Simulation summary

- Ba3ZnPtO6 [R-3c], Zn vacancy, in the growth that favours it most: r2SCAN with HSE06 band edges (remark: further charges may be stable) formation energy in the +1 charge state with the Fermi level at the valence band maximum 2.72 eV, formation energy in the 0 charge state with the Fermi level at the valence band maximum 1.75 eV, formation energy in the -1 charge state with the Fermi level at the valence band maximum 2.81 eV, formation energy in the -2 charge state with the Fermi level at the valence band maximum 4.24 eV
- trigonal CaZn₂As₂ [P-3m1, no. 164], neutral Ca monovacancy (V_Ca), Ca-rich chemical potentials: r2SCAN defect formation energy 3.65 eV
- BaRu4Sb12 [Im-3], (100) surface, ending in BaSb4 over 4 Sb and, on the other side, ending in 4 Sb over 4 Ru: r2SCAN avg. surface energy γs 0.87 J/m2, tensile surface stress averaged over both faces and all in-plane directions 0.0 N/m
- tetragonal In₂TeSe₄ [I4/m, no. 87], Se monovacancy (V_Se), at the chemical potential limit most favorable to the defect: r2SCAN+rVV10 with HSE06 band edges (remark: further charges may be stable) formation energy in the +2 charge state with the Fermi level at the valence band maximum 0.65 eV, formation energy in the +1 charge state with the Fermi level at the valence band maximum 1.85 eV, formation energy in the 0 charge state with the Fermi level at the valence band maximum 1.69 eV, formation energy in the -1 charge state with the Fermi level at the valence band maximum 3.45 eV, formation energy in the -2 charge state with the Fermi level at the valence band maximum 5.11 eV
- scheelite-type HfGeO₄, Ge interstitial (Geᵢ): DD-RSH-CAM (4+/2+) CTL above the VBM 4.35 eV, (4+/2+) CTL below the CBM 3.28 eV, (2+/1+) CTL above the VBM 4.94 eV, (2+/1+) CTL below the CBM 2.69 eV, (1+/0) CTL above the VBM 5.00 eV, (1+/0) CTL below the CBM 2.62 eV
- monoclinic Ag₂In₂Te₃S [C2, no. 5], Sn on the In site (Sn_In): r2SCAN+rVV10 with HSE06 band edges 0–0 transition energy for hole capture starting from charge state 0 0.90 eV, E_rel (h⁺ capture at q = 0) 0.28 eV, mean phonon energy Eph for capture of a hole by the 0 charge state 20 meV, lower bound to the Huang-Rhys S factor for hole capture at a centre in charge state 0 14.1, ΔEb (classical, nonradiative hole capture, q = 0) 0.35 eV, PL peak position for radiative hole capture by the 0 charge state 0.62 eV
- monoclinic Hf₂Cr₂C₃ (3 1 -1) [C2/m, no. 12], terminated by Cr over Hf₂C₃: r2SCAN electron work function 3.87 eV
- monoclinic ZrO2 [P21/c], C on O's site next to F on O's site: PBE0 (remark: the host may rearrange around C_O(+4)) association energy for (C_O-F_O)⁵⁺ from C_O⁴⁺ + F_O¹⁺ (isolated defects minus complex) -0.13 eV